Calculated properties

1. Pt4Au3 (space group #160): DFT (PBE) mean density of states in a window of roughly ±0.2 eV centred on E_F 0.930 states/eV per atom
2. Ru2CoPtAl4 (space group Cmmm): DFT (PBEsol) mean density of states in a window of roughly ±0.2 eV centred on E_F 0.393 states/eV per atom, near-E_F spin polarization 4.54 %, maximum site-projected spin moment 0.169 μB
3. Pt6TiSi2 (space group P-6), -3% biaxial strain in the (0001) plane: DFT (PBE) mean density of states in a window of roughly ±0.2 eV centred on E_F 0.233 states/eV per atom, strain energy per atom 15.32 meV atom⁻¹, ⟨σ_∥⟩ (tension positive) -5.512 GPa
4. Ta2WMo2C5 (space group #156), +3% biaxial strain in the (0001) plane: DFT (PBEsol) mean density of states in a window of roughly ±0.2 eV centred on E_F 0.424 states/eV per atom, strain energy per atom 40.48 meV atom⁻¹, ⟨σ_∥⟩ (tension positive) 20.20 GPa